Computed values

When the reaction Rh(CH2CHCH2)3* → Rh(CH2CHCH2)2(CH2CHCH)* + H* on Rh(211) precovered with 7.9 NH per nm² (1.78 nm² cell) is calculated with harmonic transition-state theory on optB88-vdW//rev-vdW-DF2 (remark: the same calculation in rev-vdW-DF2 missed its lab check on clean surfaces' barriers; an adsorbed state may be short-lived; the layer rearranges into a higher form than its reference, and a lower one may exist; the barrier may be too low, as DFT didn't follow the whole path; may be too fast, as any rise to the separated fragments isn't counted), the log₁₀ of the forward rate constant kf (s⁻¹) at 200 °C is 1.2, the log₁₀ of the forward rate constant kf (s⁻¹) at 300 °C is 3.3 and the log₁₀ of the forward rate constant kf (s⁻¹) at 400 °C is 4.8. We ran harmonic transition-state theory on optB88-vdW//rev-vdW-DF2 on the reaction CH2CHCHCH* → CH2CHCCH* + H* on Ir(100) (remark: the same calculation in rev-vdW-DF2 missed its lab check on barriers) and found that its log₁₀ of the forward rate constant kf (s⁻¹) at 200 °C is 9.5, its log₁₀ of the forward rate constant kf (s⁻¹) at 300 °C is 10.2, its log₁₀ of the forward rate constant kf (s⁻¹) at 400 °C is 10.6 and its log10 of the backward rate constant in site⁻¹ s⁻¹ at 300 °C and unit coverages is 6.5. We ran harmonic transition-state theory on rev-vdW-DF2 on RuCl4(ads) → RuCl3(ads) + Cl(ads) on Ru(0001) at a B precoverage of 23.6 nm⁻² (supercell area of 1.02 nm²) (remark: this method missed its lab check on clean surfaces' barriers; the surface itself rearranges; a bond is so stretched that an adsorbate may be little more than its pieces; an adsorbed state may be short-lived; the layer has a lower arrangement that the search missed; the barrier may be far too high, as the path may not begin at the reactant's lowest pose; the layer rearranges into a higher form than its reference, and a lower one may exist; the search may have missed a lower arrangement of the layer; may be too fast, as any rise to the separated fragments isn't counted) and found that its log₁₀ of the forward rate constant kf (s⁻¹) at 200 °C is 7.5, its log₁₀ of the forward rate constant kf (s⁻¹) at 300 °C is 8.4 and its log₁₀ of the forward rate constant kf (s⁻¹) at 400 °C is 9.0. When the reaction CH3CH2I* → CH2CH2I* + H* on Mo(110) precovered with 10.7 CO per nm² (1.12 nm² cell) is calculated with harmonic transition-state theory on RPBE//rev-vdW-DF2 (remark: the barrier may be too high, as the path starts above the reactants' lowest state; further bonds break past the saddle; the reactant is unbound in this method, so this means little), the log₁₀ of the forward rate constant kf (s⁻¹) at 200 °C is -7.1, the log₁₀ of the forward rate constant kf (s⁻¹) at 300 °C is -3.9 and the log₁₀ of the forward rate constant kf (s⁻¹) at 400 °C is -1.6. When the elementary step Ni(C2H5)Cl* + * → NiCl* + C2H5* on Al-terminated Ni2Al3(10-11) is calculated with harmonic transition-state theory on optB88-vdW//rev-vdW-DF2 (remark: the same calculation in rev-vdW-DF2 missed its lab check on barriers), the log₁₀ of the forward rate constant kf (s⁻¹) at 200 °C is 6.9, the log₁₀ of the forward rate constant kf (s⁻¹) at 300 °C is 7.8, the log₁₀ of the forward rate constant kf (s⁻¹) at 400 °C is 8.5 and the log10 of the backward rate constant in site⁻¹ s⁻¹ at 300 °C and unit coverages is 4.3.